{"compound": "substitutional C on an O site with added H near the amorphous HfO₂/amorphous InGa₃Zn₂O₈ interface", "system": "1.9 Å into the amorphous InGa3Zn2O8 from interface 1", "method": "hybrid DFT (HSE06)", "remark": "one site in one model; one charge is only metastable; the passivant doesn't stay bonded at the defect; includes a wider rearrangement of the stack; its depth differs with its charge; this method missed its lab check", "ε(+5/+4) − E_VBM, a-InGa₃Zn₂O₈ [eV]": 4.93}
{"compound": "defect complex of an oxygen vacancy and an added sulfur atom near the a-Al₂O₃/a-InGa₃Zn₂O₈ heterointerface", "system": "0.3 Å into the amorphous InGa3Zn2O8 from interface 1", "method": "HISS", "remark": "one site in one model; a metastable level in HSE06; the glass itself may hold the carrier; the passivant doesn't stay bonded at the defect; includes a wider rearrangement of the stack; an unsure charge correction; its depth differs with its charge; the same calculation in HSE06 missed its lab check", "ε(+6/+5) − E_VBM, a-InGa₃Zn₂O₈ [eV]": 3.68}